compound & case & method & remark & result \\
\hline
amorphous Ga-Zn-O with Ga:Zn = 1:5 & O atom (bonded to 1 Ga and 3 Zn; 2.99 Å from the defect) at interstitial H (charge -1; as a hydroxyl; nearest metals Zn at 2.4 Å, Zn at 2.6 Å, Zn at 2.7 Å, Zn at 2.7 Å and Zn at 2.7 Å) & r²SCAN & such values missed their lab check; a learned potential made the glass; metals trap two of the electrons, and in HSE06 such forms are almost never as stable as charge +1; includes a lasting rearrangement of the glass & NQCC C_Q for ¹⁷O -3.49 MHz; EFG asymmetry parameter η 0.49 \\
amorphous indium gallium zinc oxide with an atomic ratio of In:Ga:Zn = 1:4:1 & O atom (bonded to 3 Ga; 2.85 Å from the defect) (the higher in coupling of 2 such) at an O vacancy holding one H (charge +1; as H on metal; the missing O was bonded to 3 Ga; nearest metals Ga at 1.7 Å, Ga at 1.9 Å, Ga at 2.4 Å, Ga at 3.6 Å and Ga at 3.8 Å) & LAK on r2SCAN geometries & such values missed their lab check; a learned potential made the glass & NQCC C_Q for ¹⁷O 5.73 MHz \\
amorphous In-Ga-O with In:Ga = 1:2 & O atom (neighbours Ga at 1.82 Å (which has 3 O), Ga at 1.89 Å (5 O), In at 2.10 Å (6 O); 2.7 Å from the defect) at an O vacancy (charge 0; the missing O was bonded to 3 Ga; nearest metals Ga at 1.4 Å, Ga at 1.6 Å, Ga at 2.3 Å, In at 3.2 Å and In at 3.7 Å) & LAK on r2SCAN geometries & such values missed their lab check; a learned potential made the glass; includes a lasting rearrangement of the glass & NQCC C_Q for ¹⁷O 4.24 MHz; EFG asymmetry parameter η 0.65 \\
amorphous In-Ga-Zn oxide (In:Ga:Zn = 4:1:1) & O atom (bonded to 3 In and 1 Ga at 1.86 to 2.43 Å), defect-free, quenched sample 6 & r²SCAN & such values missed their lab check; a learned potential made the glass; the sign means little, as η is near 1 & NQCC C_Q for ¹⁷O -2.65 MHz; EFG asymmetry parameter η 0.96 \\
amorphous indium gallium zinc oxide with an atomic ratio of In:Ga:Zn = 2:1:3 & O atom (bonded to 1 Ga and 2 Zn; 3.19 Å from the defect) at an O vacancy (charge 0; the missing O was bonded to 2 In and 2 Zn; nearest metals In at 1.6 Å, Zn at 1.8 Å, In at 2.3 Å, Zn at 2.5 Å and Zn at 3.4 Å) & r²SCAN & such values missed their lab check; a learned potential made the glass & NQCC C_Q for ¹⁷O 5.72 MHz; EFG asymmetry parameter η 0.18 \\
amorphous In-Ga-O with In:Ga = 2:1 & O atom (bonded to 2 In and 1 Ga at 1.85 to 2.11 Å), undefected host, quenched structure no. 4 & r²SCAN & such values missed their lab check; a learned potential made the glass & NQCC C_Q for ¹⁷O 4.28 MHz; EFG asymmetry parameter η 0.40 \\
amorphous indium gallium zinc oxide with an atomic ratio of In:Ga:Zn = 3:2:1 & O atom (bonded to 2 In, 1 Ga and 1 Zn; 3.39 Å from the defect) at interstitial H (charge +1; as a hydroxyl; nearest metals Ga at 2.4 Å, In at 2.5 Å, In at 2.8 Å, In at 2.9 Å and In at 3.0 Å) & LAK on r2SCAN geometries & such values missed their lab check; a learned potential made the glass & NQCC C_Q for ¹⁷O -2.39 MHz \\
amorphous In-Ga-Zn oxide (In:Ga:Zn = 1:3:2) & O atom (bonded to 2 In and 1 Ga; 2.89 Å from the defect) at an O vacancy holding one H (charge +1; as H on metal; the missing O was bonded to 2 In, 1 Ga and 1 Zn; nearest metals In at 2.0 Å, Zn at 2.1 Å, In at 2.4 Å, Ga at 3.0 Å and Ga at 3.3 Å) & LAK on r2SCAN geometries & such values missed their lab check; a learned potential made the glass & NQCC C_Q for ¹⁷O 3.61 MHz \\
amorphous In-Zn-O with In:Zn = 1:3 & O atom (bonded to 4 Zn at 1.92 to 2.16 Å), undefected host, quenched structure no. 5 & HSE06 on r2SCAN geometries & such values missed their lab check; a learned potential made the glass & NQCC C_Q for ¹⁷O -2.87 MHz \\
amorphous In-Ga-O with In:Ga = 1:1 & O atom (bonded to 3 In and 1 Ga; 3.38 Å from the defect) at interstitial H (charge -1; as H on metal; nearest metals In at 1.8 Å, In at 2.0 Å, Ga at 3.1 Å, Ga at 3.5 Å and Ga at 3.7 Å) & LAK on r2SCAN geometries & such values missed their lab check; a learned potential made the glass; usually not the lowest form at this charge & NQCC C_Q for ¹⁷O 1.87 MHz \\
amorphous In-Zn-O with In:Zn = 5:1 & O atom (bonded to 4 In; 2.71 Å from the defect) at an O vacancy holding two H (charge 0; as two H on metals; the missing O was bonded to 3 In; nearest metals In at 1.8 Å, In at 2.3 Å, In at 2.4 Å, In at 3.1 Å and In at 3.3 Å) & r²SCAN & such values missed their lab check; a learned potential made the glass & NQCC C_Q for ¹⁷O 2.57 MHz; EFG asymmetry parameter η 0.12 \\
amorphous In-Zn oxide (In:Zn = 1:2) & O atom (bonded to 2 In and 2 Zn; to 1 In and 3 Zn without the defect; 1.95 Å from the defect) at an O vacancy holding one H (charge -1; as H on metal; the missing O was bonded to 3 In and 2 Zn; nearest metals In at 1.8 Å, Zn at 2.1 Å, In at 2.3 Å, In at 2.8 Å and Zn at 2.9 Å) & r²SCAN & such values missed their lab check; a learned potential made the glass; it may ionize in a larger cell; metals trap two of the electrons, and in HSE06 such forms are almost never as stable as charge +1 & NQCC C_Q for ¹⁷O 1.01 MHz; EFG asymmetry parameter η 0.74 \\
amorphous In-Zn-O with In:Zn = 1:1 & O atom (bonded to 3 Zn; to 1 In and 3 Zn without the defect; 2.26 Å from the defect) at an O vacancy (charge +2; the missing O was bonded to 1 In and 2 Zn; nearest metals Zn at 2.0 Å, In at 2.1 Å, Zn at 2.4 Å, Zn at 3.4 Å and Zn at 3.4 Å) & r²SCAN & such values missed their lab check; a learned potential made the glass; includes a lasting rearrangement of the glass & NQCC C_Q for ¹⁷O 3.06 MHz; EFG asymmetry parameter η 0.36 \\
amorphous Ga-Zn-O with Ga:Zn = 1:2 & O atom (bonded to 2 Ga and 1 Zn; 2.52 Å from the defect) at an O vacancy (charge +2; the missing O was bonded to 1 Ga and 2 Zn; nearest metals Zn at 2.1 Å, Zn at 2.1 Å, Ga at 2.5 Å, Zn at 2.9 Å and Zn at 3.3 Å) & LAK on r2SCAN geometries & such values missed their lab check; a learned potential made the glass; includes a lasting rearrangement of the glass & NQCC C_Q for ¹⁷O 5.36 MHz \\
amorphous Ga-Zn-O with Ga:Zn = 2:1 & O atom (bonded to 2 Ga and 1 Zn; 2.91 Å from the defect) (the lower in coupling of 2 such) at an O vacancy with two H 3.4 and 5.8 Å away (charge +2; as one H on metal and a hydroxyl; the missing O was bonded to 2 Ga and 1 Zn; the metals nearest to the vacant site are Ga at 1.7 Å, Ga at 2.0 Å, Zn at 2.2 Å, Ga at 3.3 Å and Zn at 3.4 Å) & HSE06 on r2SCAN geometries & such values missed their lab check; a learned potential made the glass; includes a lasting rearrangement of the glass & NQCC C_Q for ¹⁷O 5.08 MHz \\
amorphous Ga-Zn oxide (Ga:Zn = 1:1) & O atom (bonded to 3 Ga; 3.40 Å from the defect) at an O vacancy (charge +2; the missing O was bonded to 3 Ga; nearest metals Ga at 1.8 Å, Ga at 2.2 Å, Ga at 2.5 Å, Zn at 2.9 Å and Zn at 3.8 Å) & HSE06 on r2SCAN geometries & such values missed their lab check; a learned potential made the glass; includes a lasting rearrangement of the glass & NQCC C_Q for ¹⁷O 5.58 MHz \\
amorphous In-Ga oxide (In:Ga = 3:1) & O atom (bonded to 4 In; 2.47 Å from the defect) at interstitial H (charge +1; as a hydroxyl; nearest metals In at 2.4 Å, In at 2.6 Å, In at 2.6 Å, In at 2.8 Å and In at 2.9 Å) & HSE06 on r2SCAN geometries & such values missed their lab check; a learned potential made the glass & NQCC C_Q for ¹⁷O -2.05 MHz \\
amorphous indium gallium zinc oxide with an atomic ratio of In:Ga:Zn = 1:1:2 & O atom (bonded to 1 In, 1 Ga and 2 Zn at 1.86 to 2.14 Å), undefected host, quenched structure no. 7 & r²SCAN & such values missed their lab check; a learned potential made the glass & NQCC C_Q for ¹⁷O -3.99 MHz; EFG asymmetry parameter η 0.56 \\
amorphous indium gallium zinc oxide with an atomic ratio of In:Ga:Zn = 3:1:1 & O atom (neighbours Ga at 1.87 Å (which has 4 O), In at 2.18 Å (5 O), In at 2.26 Å (3 O), In at 2.34 Å (6 O); 2.45 Å from the defect) at an O vacancy (charge 0; the missing O was bonded to 2 In and 1 Ga; nearest metals In at 1.4 Å, Ga at 1.8 Å, In at 2.9 Å, In at 3.3 Å and Zn at 3.5 Å) & LAK on r2SCAN geometries & such values missed their lab check; a learned potential made the glass; includes a lasting rearrangement of the glass & NQCC C_Q for ¹⁷O 2.64 MHz; EFG asymmetry parameter η 0.52 \\
amorphous indium gallium zinc oxide with an atomic ratio of In:Ga:Zn = 2:1:2 & O atom (bonded to 2 In and 2 Zn; to 2 In and 1 Zn without the defect; 3.84 Å from the defect) at interstitial H (charge -1; as H on metal; nearest metals In at 1.8 Å, Zn at 1.9 Å, Ga at 2.7 Å, Zn at 2.8 Å and In at 3.6 Å) & HSE06 on r2SCAN geometries & such values missed their lab check; a learned potential made the glass; usually not the lowest form at this charge; includes a lasting rearrangement of the glass & NQCC C_Q for ¹⁷O 3.38 MHz \\
amorphous indium gallium zinc oxide with an atomic ratio of In:Ga:Zn = 5:1:3 & O atom (bonded to 2 In and 2 Zn; 2.51 Å from the defect) at an O vacancy with one H 2.4 Å away (charge -1; as H on metal; the missing O was bonded to 2 In, 1 Ga and 1 Zn; the metals nearest to the vacant site are In at 1.5 Å, In at 1.8 Å, Zn at 2.6 Å, Ga at 2.9 Å and Zn at 3.7 Å) & r²SCAN & such values missed their lab check; a learned potential made the glass; it may ionize in a larger cell; metals trap two of the electrons, and in HSE06 such forms are almost never as stable as charge +1 & NQCC C_Q for ¹⁷O 1.93 MHz; EFG asymmetry parameter η 0.30 \\
amorphous indium gallium zinc oxide with an atomic ratio of In:Ga:Zn = 1:2:1 & O atom (bonded to 2 Ga and 1 Zn; 3.46 Å from the defect) at interstitial H (charge +1; as a hydroxyl; nearest metals Ga at 2.4 Å, Ga at 2.5 Å, In at 2.6 Å, Ga at 2.7 Å and In at 3.0 Å) & HSE06 on r2SCAN geometries & such values missed their lab check; a learned potential made the glass & NQCC C_Q for ¹⁷O 4.92 MHz \\
amorphous indium gallium zinc oxide with an atomic ratio of In:Ga:Zn = 3:1:2 & O atom (bonded to 3 In and 1 Ga; 2.76 Å from the defect) at an O vacancy (charge +2; the missing O was bonded to 1 In, 1 Ga and 1 Zn; nearest metals Zn at 1.8 Å, Ga at 2.0 Å, In at 2.6 Å, In at 3.3 Å and In at 3.4 Å) & LAK on r2SCAN geometries & such values missed their lab check; a learned potential made the glass; the structure isn't a minimum in HSE06 & NQCC C_Q for ¹⁷O 3.15 MHz \\
amorphous In-Ga-O with In:Ga = 1:5 & O atom (bonded to 1 In and 2 Ga; 2.60 Å from the defect) at interstitial H (charge -1; as H on metal; nearest metals In at 1.8 Å, In at 2.0 Å, Ga at 2.8 Å, Ga at 2.8 Å and In at 3.2 Å) & HSE06 on r2SCAN geometries & such values missed their lab check; a learned potential made the glass; usually not the lowest form at this charge; includes a lasting rearrangement of the glass & NQCC C_Q for ¹⁷O 5.06 MHz \\
amorphous In-Zn oxide (In:Zn = 2:1) & O atom (bonded to 3 In and 1 Zn; 2.45 Å from the defect) at two interstitial H from a split H2 (charge 0; as one H on metal and a hydroxyl; the metals nearest to either H are Zn at 1.8 Å, In at 2.0 Å, Zn at 2.5 Å, In at 2.6 Å and In at 2.6 Å) & r²SCAN & such values missed their lab check; a learned potential made the glass & NQCC C_Q for ¹⁷O 2.46 MHz; EFG asymmetry parameter η 0.34 \\
amorphous Ga-Zn oxide (Ga:Zn = 5:1) & O atom (neighbours Ga at 1.87 Å (which has 4 O), Ga at 1.90 Å (5 O), Ga at 1.92 Å (4 O); 2.57 Å from the defect) at interstitial H (charge -1; as H on metal; nearest metals Ga at 1.7 Å, Zn at 1.7 Å, Ga at 3.0 Å, Ga at 3.1 Å and Ga at 3.2 Å) & r²SCAN & such values missed their lab check; a learned potential made the glass; usually not the lowest form at this charge; includes a lasting rearrangement of the glass & NQCC C_Q for ¹⁷O 3.99 MHz; EFG asymmetry parameter η 0.56 \\
low-density a-InGaZnO₄ (ρ = 5.24 g/cm³) & O atom (neighbours Ga at 1.82 Å (which has 4 O), In at 2.16 Å (5 O), In at 2.19 Å (6 O); 3.47 Å from the defect) at an O vacancy with one H 2.3 Å away (charge +1; as H on metal; the missing O was bonded to 1 In, 1 Ga and 1 Zn; the metals nearest to the vacant site are In at 2.1 Å, Zn at 2.4 Å, Ga at 3.3 Å, In at 3.5 Å and Zn at 3.7 Å) & LAK on r2SCAN geometries & such values missed their lab check; a learned potential made the glass; includes a lasting rearrangement of the glass; the sign means little, as η is near 1 & NQCC C_Q for ¹⁷O -4.05 MHz; EFG asymmetry parameter η 0.92 \\
amorphous indium gallium zinc oxide with an atomic ratio of In:Ga:Zn = 5:1:6 & O atom (bonded to 3 In and 1 Zn; to 3 In without the defect; 2.76 Å from the defect) at an O vacancy holding one H (charge -1; as H on metal; the missing O was bonded to 4 In; nearest metals In at 1.5 Å, In at 2.1 Å, In at 2.2 Å, In at 2.5 Å and Zn at 3.7 Å) & LAK on r2SCAN geometries & such values missed their lab check; a learned potential made the glass; it may ionize in a larger cell; metals trap two of the electrons, and in HSE06 such forms are almost never as stable as charge +1 & NQCC C_Q for ¹⁷O 2.38 MHz \\
amorphous indium gallium zinc oxide with an atomic ratio of In:Ga:Zn = 1:3:6 & O atom (bonded to 1 Ga and 2 Zn; 3.04 Å from the defect) at interstitial H (charge -1; as a hydroxyl; nearest metals Ga at 2.5 Å, Zn at 2.5 Å, In at 3.0 Å, In at 3.0 Å and Ga at 3.0 Å) & LAK on r2SCAN geometries & such values missed their lab check; a learned potential made the glass; it may ionize in a larger cell; metals trap two of the electrons, and in HSE06 such forms are almost never as stable as charge +1 & NQCC C_Q for ¹⁷O 3.58 MHz \\
amorphous In-Ga-Zn oxide (In:Ga:Zn = 10:1:1) & O atom (bonded to 4 In; 3.51 Å from the defect) at interstitial H (charge -1; as a hydroxyl; nearest metals In at 2.5 Å, In at 2.6 Å, In at 2.7 Å, In at 2.7 Å and In at 3.0 Å) & HSE06 on r2SCAN geometries & such values missed their lab check; a learned potential made the glass; it may ionize in a larger cell; metals trap two of the electrons, and in HSE06 such forms are almost never as stable as charge +1; includes a lasting rearrangement of the glass & NQCC C_Q for ¹⁷O -3.19 MHz \\
amorphous In-Ga-Zn oxide (In:Ga:Zn = 2:3:1) & O atom (bonded to 2 In and 2 Ga at 1.88 to 2.39 Å), defect-free, quenched sample 8 & HSE06 on r2SCAN geometries & such values missed their lab check; a learned potential made the glass & NQCC C_Q for ¹⁷O 2.97 MHz \\
amorphous In-Zn-O with In:Zn = 1:5 & O atom (bonded to 4 Zn; 2.98 Å from the defect) at an O vacancy holding one H (charge -1; as H on metal; the missing O was bonded to 2 In and 1 Zn; nearest metals In at 1.7 Å, Zn at 1.8 Å, In at 2.6 Å, Zn at 2.8 Å and In at 3.0 Å) & r²SCAN & such values missed their lab check; a learned potential made the glass; it may ionize in a larger cell; metals trap two of the electrons, and in HSE06 such forms are almost never as stable as charge +1 & NQCC C_Q for ¹⁷O 2.71 MHz; EFG asymmetry parameter η 0.28 \\